First-principles data

DFT (r2SCAN) predicts that Ti2MoSi in P4/mmm, No. 123 has an Im ε_inter at ħω = 0.5 eV of 43, an Im ε_inter at ħω = 0.75 eV of 31, an Im ε_inter at ħω = 1 eV of 33, an Im ε_inter at ħω = 1.25 eV of 32, an Im ε_inter at ħω = 1.5 eV of 29 and an Im ε_inter at ħω = 2 eV of 30.
DFT (r2SCAN) predicts that BaSr3Zr4O12 in Pm has an elastic constant C11 of 271 GPa, an elastic constant C12 of 105 GPa, an elastic constant C13 of 107 GPa, an elastic constant C22 of 277 GPa, an elastic constant C23 of 90.2 GPa and an elastic constant C33 of 272 GPa.
r2SCAN + SOC gives BaBiSe3 in P212121 a valence-band spin splitting of 3 meV, a conduction-electron spin splitting of 54 meV and a CB spin-splitting coefficient α of 0.61 eV Å.
DFT (r2SCAN) gives SrCa3N2Br2 in Pm, No. 6 an electron effective mass along a direction 7° from [10−1] of 0.55 mₑ, an electron effective mass along b of 0.68 mₑ and an effective mass of electrons in the [101] direction of 0.73 mₑ.
r2SCAN+rVV10 shifted to the HSE06 gap gives Li2AgScBr6 in R3, No. 146 a refractive index perpendicular to the c axis at 589 nm of 2.04 and a real part of the refractive index for E ∥ c at 589 nm of 2.05.
hybrid DFT (HSE06) gives Nb4MoS8 in P63/mmc a calculated energy band gap of 0.00 eV.
r2SCAN+rVV10 gives the 121Sb nuclear gamma resonance (NGR) spectrum of YMgSb2 in P4/nmm, No. 129 a site-averaged isomer shift δIS (rel. to InSb) of 0.09 mm/s.
r2SCAN+U gives MgCrBO4 in Pnma, No. 62 a net magnetization of 0.00 μB per atom.